| compound | space group | case | method | defect formation energy [eV] |
|---|---|---|---|---|
| CaAu2GaAl | P4/nmm | neutral Au vacancy (4-fold site), 30-atom cell, from the pure elements | DFT-r2SCAN | 1.15 |